formula	symmetry	case	theory	remark	result
CH3CH2C adsorbed on Ru/Si-terminated CsCl-type RuSi(110)	-	-	rev-vdW-DF2	-	net Bader charge of the adsorbate -0.96 e; ΔΦ (after minus before adsorption) at one adsorbate per 0.97 nm² -0.35 eV; highest-frequency harmonic mode of the adsorbate 3015 cm⁻¹
gas-phase DEA channel Ir(SiH3)(CO)3 + e⁻ → Ir(CO)3⁻ + SiH3	-	-	r2SCAN-D4//ωB97X-D3(BJ)	not checked against measurements	thermochemical threshold at 0 K 0.23 eV
ring-opening step cyclo[C(CHCH3)CHCHCHCH]* → CH3CHC(CH)CHCHCH* on the Si-terminated CoSi2(111) surface	-	-	RPBE//rev-vdW-DF2	not checked against measurements	reaction energy at infinite separation of the adsorbed species 0.34 eV
W(110) (clean surface)	-	tricarbonyl(trimethylenemethane)ruthenium adsorbed on a full inhibitor layer of trimethoxy(propyl)silane (bound by Si(nPr)(OMe)3 → SiC5H13O2* + CH2O* + ½ H2; 2.0 per nm²), less one molecule per cell,, 1.48 nm² periodic slab, gas held at 10 Pa	transition-state theory on r2SCAN+rVV10	not checked against measurements; the adsorbed molecule has taken so much charge that it has all but reacted; the reference layer relaxed to a lower form; with estimated vibrations	common logarithm of the fraction of sites occupied by the intact molecule at equilibrium at 250 °C, disregarding reactions 0.0
one Co atom on a free-standing pristine MoTe2 monolayer with the trigonal prismatic 1H structure	-	at the preferred binding site	r2SCAN+rVV10	-	magnitude of z relative to the sheet midplane 0.38 Å; QTAIM charge of Co -0.07 e; Hirshfeld spin population of Co, N↑ − N↓ 0.85 μ_B; total spin moment of the cell 1 μ_B; shortest Co–Mo distance d_min 2.34 Å; shortest Co–Te distance d_min 2.54 Å
CuCl2 (001) surface	-	ligand transfer Cl* + HCOOH → HCOO* + HCl, which hands HCOO to a top Cu atom (originally bonded to 4 Cl), 1.67 nm² supercell	r2SCAN+rVV10	a lower magnetic state may exist	new oxygen–copper bond length in the product 1.94 Å
substitutional aluminum on an hafnium site in a-Hf41Si11N48	-	site-averaged	PBEsol on r2SCAN geometries	not checked against measurements; a learned potential made the glass	substitution energy relative to bulk Al and bulk Hf 1.92 eV
Ta (elemental tantalum)	Im-3m, no. 229	migration of a substitutional Zr impurity atom into a neighboring V_Ta, hop length 2.86 Å, hop vector (0.5, 0.5, 0.5) in units of the lattice vectors a, b, c	RPBE	not checked against measurements	migration barrier 0.40 eV
InGaZnO4 (indium gallium zinc oxide)	P2/m, no. 10	Rh replacing Ga, Ga and Zn ordered in rows, charge +2, atom: Zn with 5 O at 1.95 to 2.27 Å, 3.4 Å from the defect	r2SCAN ΔSCF	such values missed their lab check, which had only other elements	Zn 2p binding energy shift with respect to the pristine bulk 0.86 eV; initial-state contribution to the Zn 2p core-level shift relative to the perfect crystal 1.20 eV; core-hole screening component of the zinc 2p XPS chemical shift vs. the defect-free crystal -0.34 eV
isolated neutral Cl–Ar diatomic system	-	lowest unrestricted SCF solution located	scalar-relativistic r2SCAN	-	spin-squared expectation value ⟨S²⟩ at 1.6 Å 0.75; spin-squared expectation value ⟨S²⟩ at 1.8 Å 0.75; spin-squared expectation value ⟨S²⟩ at 2 Å 0.75; spin-squared expectation value ⟨S²⟩ at 2.2 Å 0.75; spin-squared expectation value ⟨S²⟩ at 2.4 Å 0.76; spin-squared expectation value ⟨S²⟩ at 2.6 Å 0.76
wurtzite AlN	P63mc	vacancy of N, net spin 0 μB at charge -1 and 1 μB at charge -2	r²SCAN	the spin is unsure; a lower electronic state was found; such values missed their lab check	Franck–Condon energy EFC in final charge state -1, from the ground-state geometry of initial charge state -2 1.01 eV; Huang–Rhys factor in charge state -1, starting from the geometry of charge state -2 24; energy of the effective phonon mode at charge -1, 1D configuration coordinate for the -1/-2 transition 37 meV; Franck–Condon energy EFC in final charge state -2, from the ground-state geometry of initial charge state -1 0.98 eV; Huang–Rhys factor in charge state -2, starting from the geometry of charge state -1 23; energy of the effective phonon mode at charge -2, 1D configuration coordinate for the -1/-2 transition 36 meV
non-crystalline In–Ga–Zn oxide with [In]:[Ga]:[Zn] = 4:2:3	-	O atom (bonded to 4 In; 2.63 Å from the defect) at an O vacancy (charge 0; the missing O was bonded to 3 In and 1 Zn; nearest metals In at 1.7 Å, In at 2.1 Å, Zn at 2.4 Å, In at 2.7 Å and Zn at 3.1 Å)	HSE06 on r2SCAN geometries	such values missed their lab check; a learned potential made the glass; it may ionize in a larger cell	C_Q (e²qQ/h) of ¹⁷O -4.22 MHz
amorphous Ga2O3	-	Ga atom (bonded to 5 O; 3.53 Å from the defect) at interstitial H (charge -1; as H on metal; nearest metals Ga at 1.7 Å, Ga at 1.8 Å, Ga at 2.6 Å, Ga at 3.2 Å and Ga at 3.4 Å)	LAK on r2SCAN geometries	such values missed their lab check; a learned potential made the glass; usually not the lowest form at this charge	NQCC C_Q for Ga-71 9.5 MHz
non-crystalline In–Ga–Zn oxide with [In]:[Ga]:[Zn] = 1:3:2	-	Ga atom (bonded to 4 O; 3.77 Å from the defect) at an O vacancy (charge +2; the missing O was bonded to 3 Ga; nearest metals Ga at 1.7 Å, Ga at 1.9 Å, Zn at 3.1 Å, Zn at 3.3 Å and Ga at 3.4 Å)	LAK on r2SCAN geometries	such values missed their lab check; a learned potential made the glass; includes a lasting rearrangement of the glass	NQCC C_Q for Ga-71 -10.1 MHz
SiCl3OCH(CH2N(CH3)2)(CH3) adsorbed on Ni-terminated δ-Ni2Si(100) (axes b < a < c)	-	-	rev-vdW-DF2	-	adsorption-induced change in zero-point energy 0.03 eV; net Bader charge of the adsorbate 0.03 e; ΔΦ (after minus before adsorption) at one adsorbate per 1.57 nm² -0.70 eV; highest-frequency harmonic mode of the adsorbate 3056 cm⁻¹
h-boron nitride	P63/mmc, no. 194	defect pair of C replacing B and C replacing N, at the measured lattice, charge +1, C2v symmetry, atom: the defect's C nearest to N, with 2 N and 1 C as neighbours	RPBE	-	Einstein frequency along the stiffest axis (all other atoms fixed) 1157 cm⁻¹
D022-TiGa3	-	-	HSE	not checked against measurements	SF, summed over both spins 21.2 Å⁻²; average carrier speed at the Fermi level 8.21 ×10⁵ m/s; electronic density of states at the Fermi energy, N(EF) 0.265 states/(eV atom)
gaseous MnBr	-	name: manganese monobromide	PBE0-D3(BJ)//ωB97X-D3(BJ)	not checked against measurements	first vertical ionization energy 7.89 eV; IP_ad 7.75 eV; E(neutral) − E(anion) with both at the neutral equilibrium geometry 1.20 eV; adiabatic EA 1.28 eV; vertical detachment energy (VDE) of the anion 1.40 eV
NbN (niobium(III) nitride)	P-6m2, no. 187	-	r²SCAN	-	⟨q_Bader⟩ (Nb) 1.59 e; ⟨q_Bader⟩ (N) -1.59 e
SrPb	Cmcm, no. 63	r2SCAN cell and atomic positions, with b > a > c	HSE	-	Sharvin conductance per unit area through the (111) plane 0.221 ×10¹⁵ S/m²
product complex of the gas-phase reaction HfCp2Cl2 + SiH(NH2)3 → HfHCpCl2 + Si(NH2)3(cyclo[CHCHCHCHCH])	-	singlet; second reactant: a molecular model of a hydride on nitride; surface modeled: silicon nitride	r2SCAN-D4//ωB97X-D3(BJ)	not checked against measurements	enthalpy relative to the separated reactants at 298 K 62.6 kJ mol⁻¹
Si (elemental silicon)	-	F substitutional, q = +1, F relaxed off-site, no electron–phonon scattering	r2SCAN + T-matrix and Boltzmann transport	this method missed its lab check on dopants that give free carriers; rough, as an atom is too loosely held to be harmonic	lattice thermal conductivity (LTC) with 1 × 10^17 defects/cm^3 at T = 300 K 162 W m-1 K-1; phonon thermal conductivity at 300 K and a defect density of 1 × 10¹⁸ cm⁻³ 149 W m-1 K-1; lattice thermal conductivity at 300 K for a defect concentration of 1 × 10¹⁹ cm⁻³ 105 W m-1 K-1; kph (300 K, defect conc. 1e20 cm⁻³) 44.3 W m-1 K-1
hexafluorobutadiene adsorbed on bare NiSi(010), in the setting Pnma, whose b is the shortest axis	-	coverage 0.89 per nm², reacted: split into C4F5 (on Ni and Si) and F (on Si), 1 C-F bond opened	rev-vdW-DF2	not checked against measurements; the thin slab distorts; the surface is metastable, as it has a lower form; other products may be lower	adsorption energy with surface reaction, referenced to the gas-phase molecule (exothermic negative) -4.17 eV
bare Cu(111)	-	reaction Ru(dmbd)(CO)3 → Ru(dmbd)(CO)2* + CO* (Ru(dmbd)(CO)3 = tricarbonyl(2,3-dimethylbutadiene)ruthenium) at a full inhibitor layer of pyridine (bound by pyridine → C5H4N* + ½ H2; 4.7 per nm²), 1.48 nm² cell, gas at 10 Pa	transition-state theory on optB88-vdW//r2SCAN+rVV10	not checked against measurements; from a constrained structure, not a true saddle; with estimated vibrations	base-10 logarithm of the unimolecular rate constant from the adsorbed state in s⁻¹ at 250 °C -21.0
diamond (carbon)	-	Mg substitutional, defect conc. 1E20/cm3, q = +1, 3 unpaired e⁻, excl. free-carrier scattering	PBEsol (partly with r2SCAN force constants) + T-matrix and Boltzmann transport	the same calculation in r2SCAN missed its lab check on dopants that give free carriers; leaves out scattering by the defect's spin or reorientation; from a small supercell, whose images affect the defect strongly	lattice thermal conductivity suppression (1 − κL/κL,0) at 300 K 73 %; thermal resistivity increment ΔW (300 K) 1.2 m K/kW
bare NiAl (110) substrate	-	surface Ni atom (bonded to 6 Al and 4 Ni, and to C of the adsorbate; 0.1 Å below the adsorbate-free surface's top heavy atom; one of 2 alike) beside intact adsorbed CH2, surface coverage 1.08 nm⁻²	r2SCAN+rVV10	-	smallest bonded Ni–Al distance 2.41 Å; maximum Ni–Al bond length 2.53 Å; shortest Ni–Ni bond length 2.64 Å; longest Ni–Ni bond 2.99 Å; Ni–C(ads) bond length 2.03 Å
sapphire (aluminum(III) oxide)	-	Bi replacing Al, minimum-energy configuration at every charge state	HSE	not checked against measurements	V_rel (q = +2, EF = VBM) 13.5 Å³; ΔV_rel (q = +2, EF = EC) 30.0 Å³; slope of defect formation energy vs. (001) biaxial tensile strain, charge state +2, Fermi level at VBM -197 meV/%; strain coefficient of the formation energy for uniaxial stress along [100], tension positive, charge state q = +2, EF = VBM -69 meV/%
monoclinic hafnium(IV) oxide	-	Sr replacing Hf, minimum-energy configuration at every charge state	DD-r2SCAN	not checked against measurements	minimum principal component of the elastic dipole tensor, charge state -2, Fermi level at the valence band maximum (positive for expansion) 13.7 eV; intermediate principal value of the elastic dipole tensor (positive = expansive) for charge state -2, Fermi level at the VBM 18.9 eV; highest elastic dipole principal value for the defect with charge -2, Fermi level at the top of the valence band (expansion positive) 27.7 eV
*SiH4 → *SiH3 + *H on t-MoSi2(112) (tetragonal phase, Si-terminated)	-	-	harmonic transition-state theory on RPBE//rev-vdW-DF2	-	log10 of the backward rate constant in site⁻¹ s⁻¹ at 300 °C and unit coverages -2.3; log10 of the reactive uptake coefficient per gas-surface collision at T = 300 °C -8.7
zinc blende GeSi	F-43m, no. 216	interstitial Ta atom	r2SCAN with HSE06 band edges	a lower state may be missing	no-phonon line energy for electron trapping by the defect in charge state +1 0.59 eV; reorganisation energy λ for electron capture by a centre of charge +1 0.11 eV; average phonon energy for electron capture in charge state +1 26 meV; Huang–Rhys factor (lower bound) for electron capture in the +1 charge state 4.5; classical electron capture barrier for charge state +1 0.48 eV; emission bandwidth at 300 K for electron capture by a center of charge +1 0.19 eV
gaseous RhI	-	name: rhodium monoiodide	ωB97M-V//ωB97X-D3(BJ)	not checked against measurements	adiabatic EA 1.67 eV
clean (100) surface of TiN	-	reaction [C4H10O3Si]H* + MoO2Cl2 → [C4H10O3Si]MoOCl2(OH)* at a full inhibitor layer of butyltrihydroxysilane (bound by Si(nBu)(OH)3 → SiC4H11O3* + ½ H2; 5.6 per nm²), 1.78 nm² periodic slab, gas held at 10 Pa	transition-state theory on rev-vdW-DF2//r2SCAN+rVV10	not checked against measurements; a higher saddle may lie on the way; the product can fall back, so it assumes a further step that takes 1 s; with estimated vibrations	common logarithm of the net per-site reaction rate in s⁻¹ at 250 °C, competition from other reactions ignored -37.9; common logarithm of the net per-site reaction rate in s⁻¹ at 400 °C, competition from other reactions ignored -32.8; common logarithm of the net per-site reaction rate in s⁻¹ at 550 °C, competition from other reactions ignored -29.6